Simulation summary

- amorphous InGaZnO4 of low density (5.24 g/cm³), O atom (bonded to 1 In, 1 Ga and 1 Zn at 1.84 to 2.11 Å), defect-free, quenched sample 1: r2SCAN with semicore states (remark: such values missed their lab check; a learned potential made the glass) NQCC C_Q for ¹⁷O 4.79 MHz